Simulation summary

With DFT-PBEsol, we obtain for monoclinic InGaN2 (Cm) a lattice constant a of 12.37 Å, a cell length b of 3.347 Å, a unit-cell edge length c of 8.008 Å, a ρ of 6.618 g/cm³, a nearest-neighbor distance averaged over all atoms of 1.996 Å and a lattice parameter β (conventional cell) of 105.1 deg. Calculations on Pb2ZrTiO6 (Amm2) (-1.5% biaxial strain in the (001) plane) with DFT-PBE yield a lattice constant a of 3.953 Å, a cell length b of 7.886 Å, a ρ of 7.303 g/cm³, a nearest-neighbor distance averaged over all atoms of 2.028 Å, a shortest Pb–neighbor distance in the first coordination shell of 2.452 Å and a longest Pb–neighbour distance in the first coordination sphere of 3.012 Å. Calculations on rhombohedral Sm2HfMn16 (R3m) with DFT-PBE yield a lattice constant a of 8.812 Å and a unit-cell edge length c of 11.85 Å. Calculations on trigonal titania (TiO2) (P3121) with DFT-PBEsol yield a lattice constant a of 5.712 Å, a unit-cell edge length c of 6.273 Å, a ρ of 2.244 g/cm³, a nearest-neighbor distance averaged over all atoms of 1.808 Å, a shortest O–neighbor distance in the first coordination shell of 1.808 Å and a longest O–neighbour distance in the first coordination sphere of 1.808 Å. In experiments on TiO2 (phase not stated), the density is 4.25 g/cm³ (theoretical density).